First-principles data

SnMgLi2Te4 (space group I-4); LDA; calculated direct band gap 1.246 eV
PbGeSO6 (space group P312); DD-RSH-CAM; calculated direct band gap 5.802 eV
Al10TiTa (space group R-3), -0.5% isotropic strain within the (11-20) plane; r²SCAN; out-of-plane strain normal to (11-20) 0.346 %
TiTe2, sheet; r²SCAN; lowest optical phonon frequency at Γ (imaginary shown as negative) 97.66 cm^-1